First-principles data

Cu3O4 (No. 2) was studied in r2SCAN meta-GGA (remark: the magnetic order is undecided), where its largest atomic moment equals 0.35 μB, its magnetisation equals 0.14 T and its size of the spin polarisation at Fermi level equals 63 %.
Within r2SCAN+U, Mn2O3 (P-31c) is found to have a net moment of 0.00 μB/atom.
Within r2SCAN+rVV10, Ca3Al2As2Se2 (No. 166) is found to have a volume of 24.2 Å³/atom.
Within r2SCANh, Ca4CuAsS3 (No. 194) is found to have a calculated least direct gap of 2.25 eV, a calculated band gap with spin-orbit coupling of 0.78 eV and a density of 3.29 g/cm³.
the (001) Rb2PdGeO4 surface (No. 2) was studied in r2SCAN meta-GGA, where its ionization energy equals 3.52 eV.
Within r2SCAN+DMFT at 600 K with a fixed double counting, CoNi12Ga2Sb (I4/mmm) (double counting: fixed, kelvin: 600) is found to have a magnetic ions' share of the states at the poorer edge of the gap by DMFT, taken as 0 if there is no gap or a wide band sets it of 0.00 %.
the (10-11) SrZn2F6 surface (No. 162) was studied in r2SCAN meta-GGA, where its surface energy equals 0.52 J/m2.
Within r2SCAN+rVV10, the (001) MnIn23As8Se23Br surface (No. 8) (remark: may be polar) is found to have a surface energy of 0.58 J/m2.
Within RPBE, the (111) Fe15Rh8B6 surface (No. 225) (slab: large) is found to have an adsorption energy of O by RPBE of -0.50 eV.
InGaSe3 (No. 160) was studied in r2SCAN+rVV10, where its volume equals 25.2 Å³/atom.
Within HSE06 hybrid DFT, Ba3Ge4S (No. 140) is found to have a calculated least direct gap of 0.88 eV and a calculated band gap with spin-orbit coupling of 0.88 eV.
the (001) Mo13C10 surface (No. 71) (slab: large) was studied in r2SCAN meta-GGA, where its adsorption energy of H by r2SCAN equals 0.11 eV, its adsorption energy of CO by r2SCAN equals -0.94 eV and its adsorption energy of H less that of CO by r2SCAN equals 1.05 eV.